| compound | space group | method | principal EFG component V_zz at the Fe site [×10²¹ V/m²] | asymmetry parameter of the electric field gradient at Fe | principal EFG component V_zz at the Si site [×10²¹ V/m²] | asymmetry parameter of the electric field gradient at Si |
|---|---|---|---|---|---|---|
| FeY2Si | Amm2, orthorhombic | DFT (r2SCAN) | -3.85 | 0.62 | 1.11 | 0.86 |